DFT results

TmFeO3 (Pnma); r2SCAN+U (remark: 4f moments left out); largest site-resolved magnetic moment: 3.93 μB; spontaneous magnetization: 0.00 T; energy by which FM order is favored over the best competing order: -202 meV per magnetic atom [lab value: saturation magnetisation 0.0141 T (orthoferrite (perovskite), 298 K, weak net moment of canted antiferromagnet)]
Zn2PBr (I-42d); r2SCAN; magnetic moment per atom: 0.0 Bohr magnetons per atom
intermetallic Zr$_{2}$MnFe$_{3}$ (P6$_{3}$/mmc); r2SCAN; (BH)max upper limit (r2SCAN, self-consistent): 173 kJ/m³; magnetization μ_0M (r2SCAN): 0.93 T
MnPt2 (I41/amd); r2SCAN; D$_{calc}$: 16.51 g/cm^3; energy above the lowest-energy combination of other phases: 1 meV/atom; cohesive energy per atom: 5.46 eV per atom; density of states at the Fermi level: 0.35 per eV per atom
Er$_{2}$CuSe$_{2}$O$_{14}$Te$_{2}$ (P-1); r2SCAN+U (remark: 4f moments left out); largest site-resolved magnetic moment: 0.73 μB; spontaneous magnetization: 0.00 T; energy by which FM order is favored over the best competing order: -1 meV per magnetic atom
BaSr$_{2}$As$_{2}$O$_{8}$ (R-3m); HSE06; calculated smallest direct gap: 6.14 eV
barium aluminum germanide BaAl$_{2}$Ge$_{2}$ (P-3m1); r2SCAN; magnetic moment per atom: 0.0 Bohr magnetons per atom
GeTe3 (Pmm2); rev-vdW-DF2; D$_{calc}$: 6.20 g/cm^3; energy above the lowest-energy combination of other phases: 58 meV/atom; density of states at the Fermi level: 0.36 per eV per atom
Bi$_{2}$O$_{6}$S(001) (C2/c); r2SCAN; surface energy per unit area: 0.4 J m-2
niobium selenide Nb$_{2}$Se$_{3}$ (P2$_{1}$/m); PBEsol; magnetic moment per atom: 0.0 Bohr magnetons per atom
scandium nickel silicide Sc$_{2}$NiSi (Amm2); r2SCAN; modulus of rigidity: 50 GPa; Young's modulus (Y): 128 GPa
iron tantalum telluride FeTaTe$_{3}$ (P2$_{1}$/m); r2SCAN+rVV10; D$_{calc}$: 7.69 g/cm^3; energy above the lowest-energy combination of other phases: -9 meV/atom; cohesive energy per atom: 4.46 eV per atom
calcium magnesium oxide Ca$_{4}$MgO$_{5}$ (C2/m); r2SCAN; bulk modulus: 121 GPa
lithium scandium oxide LiSc$_{4}$O$_{5}$ (I4/m), (001)-oriented surface; r2SCAN; work function Φ: 2.6 eV
intermetallic Zr$_{2}$Zn$_{2}$Al (Cmmm); r2SCAN; modulus of rigidity: 70 GPa; Young's modulus (Y): 175 GPa
Li$_{2}$NiC$_{2}$O$_{6}$ (P2$_{1}$/c); r2SCAN; atomic volume: 10 Å³ per atom
Ca$_{2}$Ba$_{2}$Sb$_{2}$O (I4/mmm); G0W0 with spin-orbit coupling; calculated band-gap energy: 1.2 eV
In3AlN4 (I-42m); r2SCAN; D$_{calc}$: 6.29 g/cm^3; energy above the lowest-energy combination of other phases: 36 meV/atom; cohesive energy per atom: 4.19 eV per atom
Ruddlesden–Popper Zr$_{2}$Sr$_{3}$O$_{7}$ (Cmc2$_{1}$); HSE06; calculated smallest direct gap: 5.37 eV
Nb2CrB2 (P4/mbm); r2SCAN; atomic volume: 11 Å³ per atom
LiBeSb (P63mc); HSE06; calculated smallest direct gap: 1.77 eV
Ni2PtAl3 (P4/mmm); r2SCAN+DMFT at 600 K with a fixed double counting; magnetic-ion contribution to the states at the poorer edge of the DMFT gap (0 if there is no gap or a wide band sets it): 0.00 %
intermetallic Mn$_{2}$Fe$_{5}$Al (P4/mmm), double counting: fixed, bands: pbesol, kelvin: 600; PBEsol+DMFT at 600 K with a fixed double counting; magnetic-ion contribution to the states at the poorer edge of the DMFT gap (0 if there is no gap or a wide band sets it): 0.00 %
barium magnesium fluoride Ba$_{2}$MgF$_{6}$ (I4/mmm); r2SCAN; bulk modulus: 68 GPa